{"compound": "Al₄CuRu", "space_group": "I422", "system": "(100) surface plane, 12.0 Å film", "method": "vdW-DF-cx", "average DOS within approximately ±0.2 eV of the Fermi level [states/eV per atom]": 0.515}